Calculated properties

[DFT-r2SCAN] Ba4TiIrO8 (Cmmm): electron band mass = 16.00 m₀
[DFT-r2SCAN] Pb2MgPuO8 (Cmmm, #65): electron band mass = 11.00 m₀
[DFT-r2SCAN] SrLa2H8 (Immm, #71): electron band mass = 1.10 m₀
[r²SCAN+rVV10] ordered Bi2Te1.5Se1.5 (Cm, #8): electron band mass = 0.16 m₀
[r²SCAN+rVV10] LiPbPaS4 (Imma): electron band mass = 7.10 m₀
[DFT-r2SCAN] Zr2RhIrBi2 (Pm, #6): electron band mass = 0.28 m₀
[DFT-r2SCAN] Cs2NaCuF6 (Fm-3m, #225): electron band mass = 6.50 m₀
[DFT-r2SCAN] MgPt(BO3)2 (R-3, #148): electron band mass = 3.50 m₀
[r²SCAN+rVV10] mascagnite (sulphate of ammonia): electron band mass = 0.52 m₀
[DFT-r2SCAN] Ag3In(IO3)6 (P-1): electron band mass = 1.10 m₀
[r²SCAN+U] ordered Sr0.5Ca0.5MnO3 (I-42m, #121): electron band mass = 0.46 m₀
[r²SCAN+rVV10] CsRb2ZnCl5 (I4/mcm): electron band mass = 0.47 m₀